Computed values

At the DD-PBE0 on HSE06 geometries level, F on O's site next to Ge on Si's site in α-quartz SiO2 in P3221 (charge 0, spin 1/2, about C1 symmetry, nucleus: Ge with 3 O at 1.75 to 1.77 Å, part of the defect and with the most spin) (remark: the isotropic part lacks core polarization) shows an a_iso(⁷³Ge) of -734 MHz and a uniaxial part (A∥ − A_iso)/2 of the Ge-73 hyperfine tensor of -23.5 MHz.
At the r²SCAN+rVV10 level, one N2 molecule in fluorinated silicate glass (SiOF) containing 7 at.% F (Si36F8O68 cell) (saddle point at a single cell's diffusion bottleneck, in an Si11O11 ring, centered 2.09 Å from the closest atom of the guest-free glass, closest contact d(N–O) = 2.66 Å) (remark: the glass is a bond-switching model) shows a highest harmonic frequency of the guest (host atoms fixed) of 2490 cm⁻¹, a 2nd highest harmonic frequency from the guest-only partial Hessian of 250 cm⁻¹, an ω_harm of the guest (3rd highest mode, fixed host) of 220 cm⁻¹, a 4th largest harmonic wavenumber of the guest species with the host immobilized of 140 cm⁻¹ and a 5th largest harmonic wavenumber of the guest species with the host immobilized of 100 cm⁻¹.
At the RPBE level, La2O3 in P-3m1 (A-type structure, in shear on (11-20) along [0001], other stresses relaxed) (remark: the same calculation in r2SCAN missed its lab check; the indices depend on the axes' setting, which may be turned 180° about c from the usual one) shows a theoretical shear strength at the first true-stress peak of 5.91 GPa.
According to rev-vdW-DF2, the reaction SiH2* → SiH* + H* on Si-terminated ZrSi2(021) (axes c < a < b) has a d(Si–H) at the transition state for the bond being cleaved of 2.05 Å, an absolute value of the transition-state imaginary frequency, frozen slab of 753 cm⁻¹, a total net Bader charge of the adsorbed species in the TS geometry of -0.48 e and a zero-point energy correction to the forward activation energy of -0.08 eV.
At the r²SCAN ΔSCF on r²SCAN+rVV10 geometries level, a Cl atom (in ClF, which has no bond to the surface; bonded to F) of reacted ClF3 (split into ClF (with no bond to the surface) and 2 × F (on Si)) on H-terminated Si(111) (one H per top-layer Si atom) (surface coverage 0.87 nm⁻²) (remark: not checked against measurements; other products may be lower) shows a Cl 2p3/2 XPS shift due to initial-state effects, relative to Cl with 3 bonded F neighbors in ClF3 vapor of -4.55 eV.
According to ωB97M-V//ωB97X-D3(BJ), gaseous MoEtCl (name: chloro(ethyl)molybdenum) has a lowest-energy spin multiplicity of 5.
According to r²SCAN molecular dynamics, a knocked-on aluminum atom in AlN in P6_3mc, hexagonal (wurtzite structure, bonded to 4 N, 192-atom cell at 0 K, kicked along [-0.7 1 -0.3 0.12], 50° from pointing at a bonded neighbour, on a line that passes 0.8 Å from the Al atom 3.0 Å ahead, one trajectory after a recoil of 39.1 eV) has a ΔE_pot at 35.9 fs (relative to the pristine crystal) of 25.77 eV, a ΔE_pot at 55.24 fs (relative to the pristine crystal) of 26.83 eV, a ΔE_pot at 82.25 fs (relative to the pristine crystal) of 26.42 eV, a ΔE_pot at 121.45 fs (relative to the pristine crystal) of 24.59 eV, a ΔE_pot at 182.73 fs (relative to the pristine crystal) of 21.87 eV and a ΔE_pot at 270.38 fs (relative to the pristine crystal) of 19.57 eV.
At the LAK on r²SCAN geometries level, an O atom (bonded to 1 In, 1 Ga and 1 Zn; 3.00 Å from the defect) at an O vacancy holding two H (charge +2; as one H on metal and a hydroxyl; the missing O was bonded to 2 In and 1 Zn; nearest metals In at 2.0 Å, Zn at 2.5 Å, Zn at 2.8 Å, Zn at 3.7 Å and Ga at 4.0 Å) in underdense amorphous InGaZnO4 of density 4.75 g/cm³ (remark: such values missed their lab check; a learned potential made the glass; includes a lasting rearrangement of the glass) shows a NQCC C_Q for ¹⁷O of 4.89 MHz.
According to HSE06, an O vacancy holding one H in amorphous In-Ga oxide (In:Ga = 2:1) (mean over 7 sites with 2 In + 1 Ga around the site) (remark: a learned potential made the glass; not checked against measurements; in r2SCAN it would probably ionise first at some sites) has a smallest activation energy for an elementary H jump between metal cations, charge state +1 of 1.95 eV.
According to r²SCAN+rVV10, a surface Ge atom (bonded to 3 Ge, and to O of the adsorbate; 3.3 Å below the adsorbate-free surface's top heavy atom) beside reacted O2 (split into 2 × O (on Ge)) on clean Ge(100)-p(2×2) with buckled dimers (surface coverage 0.78 nm⁻²) (remark: other products may be lower) has a smallest bonded Ge–Ge distance of 2.42 Å, a maximum bond distance r_max(Ge–Ge) of 2.47 Å and a distance from surface Ge to the bonded O atom of the adsorbate of 1.86 Å.
At the vdW-DF2 level, H2Se adsorbed on Ru(0001), with a quarter layer of O in hcp hollows (2×2) (coverage 0.99 per nm², intact) (remark: at best metastable, as a reacted form is lower in r2SCAN+rVV10) shows a length of the shortest adsorbate-to-surface Se-Ru bond of 2.68 Å.
According to r²SCAN+rVV10, one Kr atom in amorphous Si46N32C26H28 (SiCN:H, [H] = 21 at.%) (at the limiting constriction of one cell, ringed by 9 Si, 4 C and 5 N atoms, centre 1.28 Å from the nearest atom of the unperturbed matrix, nearest contact Kr–H at 2.17 Å, in the transition state) (remark: the glass is a bond-switching model) has a highest harmonic frequency of the guest (host atoms fixed) of 200 cm⁻¹ and a 2nd highest harmonic frequency from the guest-only partial Hessian of 150 cm⁻¹.